DFT results

formula, space group, method, remark, energy of formation [eV/atom]
YLaAl2O6, P-3m1, DFT (r2SCAN), -, -3.47
PtRuHfSi2, "I-4m2, No. 119", DFT (PBE), doubtful: it includes the strain energy of another functional's geometry, -0.77
PtCu2O4, I41/a, DFT (r2SCAN), -, -0.55
SnGeSe4, "P-3m1, No. 164", DFT (PBE), doubtful: it includes the strain energy of another functional's geometry, -0.18
SnMn2Re, "Fm-3m, No. 225", DFT (PBE), doubtful, 0.31
Zn3Mg2O5, "Imm2, No. 44", DFT (r2SCAN), -, -2.15
SnCdBr6, "R3, No. 146", PBE+D3(BJ), -, -0.96
MgGeCS, "Pmm2, No. 25", DFT (PBEsol), -, -0.05
tetragonal barium gadolinium tantalate, -, PBE+U, -, -3.57
Fe5Co4Mn, P4/mmm, DFT (PBEsol), -, 0.01
ZnHgTe2, "P2, No. 3", DFT (PBEsol), -, -0.17
Pt3S2Se4, "P3m1, No. 156", DFT (PBEsol), doubtful: it includes the strain energy of another functional's geometry, -0.40